DFT results

rev-vdW-DF2//r2SCAN+rVV10 run on clean (100) facet of Cu, inhibitor layer of (dimethylamino)trimethylsilane (bound by SiMe3(NMe2) → SiC5H14N* + ½ H2), surface cell area 1.01 nm² (remark: r2SCAN+rVV10 missed its lab check on layers' densities and losses; its electronic state is in doubt; the full layer is unfavourable at 200 °C and 100 Pa) finished: reaction energy per molecule for raising the grafting density from 2 to 3 nm⁻² = 1.28 eV